{"formula": "InGaAl3Sb5", "sg": "Imm2", "xc": "PET-OMat-S (machine-learned potential)", "Debye temperature from elastic constants [K]": 244.7}
{"formula": "scheelite-type strontium molybdate(VI)", "sg": "I41/a, tetragonal", "expt.": "a = 5.38, c = 11.98 Å (H0_4 type), density 4.662 g/cm³ (scheelite)", "xc": "DFT (r2SCAN)", "a-axis length [angstrom]": 5.420, "length of lattice vector c [angstrom]": 11.98, "crystal density [g/cm^3]": 4.671, "average nearest-neighbor distance [angstrom]": 1.912, "Sr–neighbour distance averaged over the 8 closest atoms [angstrom]": 2.600}
{"formula": "tetragonal Cu3AsS4", "case": "manganese atom occupying an arsenic lattice site (Mn(As)), 1 out of 5", "xc": "DFT (r2SCAN)", "DOS within ~0.4 eV of E_F [states/eV per atom]": 0.346, "electron spin polarization in an energy window around E_F [%]": 19.95, "net spin magnetisation per cell [μB]": 2.269, "maximum atom-resolved spin moment [μB]": 3.537}
{"formula": "AuHf6As2", "sg": "P-62m, hexagonal", "xc": "rev-vdW-DF2", "remark": "doubtful: it includes the strain energy of another functional's geometry", "formation enthalpy [eV/atom]": -0.63}
{"formula": "A15 Nb3Sn", "sg": "Pm-3n", "case": "Na substituting for Nb, 1 in 24", "xc": "DFT (r2SCAN)", "a-axis length [angstrom]": 5.316, "average distance from the dopant site to its 14 nearest neighbors [angstrom]": 3.152, "volume change per atom [%]": 0.650}
{"formula": "Hf5Ge3", "sg": "P63/mcm, hexagonal", "case": "molybdenum atom occupying a germanium lattice site (Mo(Ge)), 1 out of 12", "xc": "DFT (r2SCAN)", "DOS within ~0.4 eV of E_F [states/eV per atom]": 0.533}
{"formula": "HgCd2Se2Te", "sg": "P3m1, trigonal", "case": "(11-20) slab, t_film = 8.8 Å", "xc": "hybrid DFT (HSE06)", "IP [eV]": 5.88}
{"formula": "Al5Ni2Nb", "sg": "I4/mmm, tetragonal", "case": "(100) slab, t_film = 5.9 Å", "xc": "HISS", "workfunction [eV]": 4.57}
{"formula": "AlGa3In4P8", "sg": "Pm, monoclinic", "case": "neutral gallium vacancy (V(Ga)) (site 2 of 3), 32-site supercell, all Δμ = 0 relative to the elemental phases", "xc": "DFT (PBEsol)", "ΔE_f [eV]": 4.02}
{"formula": "Ag5Pt5Sr2", "sg": "Pmmm, orthorhombic", "case": "lithium atom occupying a silver lattice site (Li(Ag)) (12-fold site), 1 out of 10", "xc": "hybrid DFT (HSE06)", "DOS within ~0.4 eV of E_F [states/eV per atom]": 0.268}
{"formula": "MoAl5", "sg": "P6322", "case": "Na substituting for Al (site 1 of 3), 1 in 40", "xc": "hybrid DFT (HSE06)", "ΔE_sub [eV]": 2.21}
{"formula": "IrRu", "sg": "P-3m1, trigonal", "case": "(10-10) slab, t_film = 9.4 Å", "xc": "optB88-vdW", "remark": "doubtful: it includes the strain energy of another functional's geometry", "surface energy σ [J/m^2]": 3.08}